First-principles data

| Compound | Symmetry | Theory | Remark | Result |
|---|---|---|---|---|
| 2D heterostructure GaS/PdS2 | - | r2SCAN+rVV10 with HSE06 band edges | - | conduction band offset ΔEc (positive if lower in PdS2) 0.434 eV |
| Ir4Zn2GaAl | P4/mmm | r2SCAN meta-GGA | - | theoretical density 15.29 g/cc; energy above the convex hull of competing phases 2 meV/atom; cohesion energy 5.28 eV atom⁻¹ |
| hexagonal Ti(10-11) on a trigonal MgO2H2(0001) substrate | - | r2SCAN+rVV10 with HSE06 band edges | this method failed a lab check: a barrier's change between two metals on one substrate | electron Schottky barrier 1.53 eV; hole Schottky barrier 5.02 eV |
| LuCl(OH)2 homobilayer | - | r2SCAN+rVV10 | this method failed a lab check: normal stiffness | interfacial normal stiffness 166 GPa/nm |
| La2Zr2Cu2O | I4/mmm | r2SCAN meta-GGA | - | formation energy from the elements -0.99 eV atom⁻¹ |
| CdSe/ZnS1−xTex (x = 0.75) heterojunction on a (001) ZnTe substrate | - | HSE06+SOC | - | conduction band offset ΔEc (positive if lower in CdSe) 0.966 eV; valence band offset ΔEv (positive if lower in ZnS0.25Te0.75) -0.699 eV; theoretical bandgap of CdSe 1.38 eV; theoretical bandgap of ZnS0.25Te0.75 1.65 eV |
| rhombohedral CdCl2(0001) with a B2 TbMg(110) overlayer | - | r2SCAN+rVV10 | this method failed a lab check: work of separation | W_sep 1.55 J/m² |
| rhombohedral GaBO3(10-14) with a cubic RbBr(100) overlayer | - | r2SCAN+rVV10 | - | W_sep 0.325 J/m²; shortest interfacial contact distance 2.78 Å; potential step due to the interface dipole -1.31 eV |
| cubic ZnS(110) with a cubic CeO2(110) overlayer | - | r2SCAN+rVV10 | - | W_sep 1.25 J/m²; shortest interfacial contact distance 1.97 Å; potential step due to the interface dipole -2.53 eV |
| In0.5Al0.1875Ga0.3125As/In0.125Al0.75Ga0.125As0.8125Sb0.1875 heterojunction on a (001) InP substrate | - | HSE06+SOC | - | conduction band offset ΔEc (positive if lower in In0.5Al0.1875Ga0.3125As) 0.663 eV; valence band offset ΔEv (positive if lower in In0.125Al0.75Ga0.125As0.8125Sb0.1875) 0.0225 eV; theoretical bandgap of In0.5Al0.1875Ga0.3125As 0.931 eV; theoretical bandgap of In0.125Al0.75Ga0.125As0.8125Sb0.1875 1.62 eV |
| Ba3TiO5 | R3c | r2SCAN meta-GGA | - | formation energy from the elements -3.15 eV atom⁻¹ |
| ErSi | Cmcm | r2SCAN meta-GGA | - | energy liberated by reaction with solid Al 0.29 eV per Al atom; first-step aluminum uptake by weight of starting material 4.6 % |